Computed values

Calculations on HgBeSe2 (I-42d) with HSE yield a calculated band gap of 1.89 eV.
With r²SCAN, we obtain for Cu<sub>3</sub>NiO<sub>6</sub> (P2/m) a bulk modulus of 201 GPa.
Calculations on potassium uranate (K<sub>2</sub>UO<sub>4</sub>) (I4/mmm) with HSE yield a calculated band gap of 3.98 eV.
With r²SCAN, we obtain for Fe32Ge16Si16N (Immm) (no spin) a calculated band gap of 0.00 eV.
With r2SCAN+U, we obtain for the (100) face of BiMnO(AsO<sub>4</sub>) (P-1) a surface energy of 0.48 J/m².
As measured, Rh2FeSn (tetragonally distorted Heusler, I4/mmm) has a saturation moment per atom of 0.925 μB (4.2 K). With r²SCAN, we obtain for Rh<sub>2</sub>FeSn (Fm-3m) a net moment of 0.00 μB per atom.
With r²SCAN, we obtain for the (112) surface of Ce3FeC3 (Cmcm) a work function of 2.44 eV.
With r2SCAN+rVV10, we obtain for the (100) face of In<sub>3</sub>GaP<sub>4</sub> (P-43m) a surface energy of 1.15 J/m².